DFT results

compound, space group, functional, shear modulus μ [GPa], elastic modulus (E) [GPa], Poisson's ratio, D_calc [g/cc], bulk modulus (K) [GPa], universal elastic anisotropy (AU)
BaSr2Au4, "Immm, orthorhombic", r2SCAN, 19.6, 51.5, 0.31, 8.96, 45.5, 0.33
Ba3NiON2, "P4/mmm, tetragonal", r2SCAN, 30.2, 78.8, 0.31, 5.71, 67.1, 0.51
K3TmV2O8, P-3m1, r2SCAN, 28.9, 73.2, 0.26, 3.83, 50.3, 1.8
ScCu2Si, Cmcm, r2SCAN, 64.9, 166, 0.28, 5.74, 127, 0.55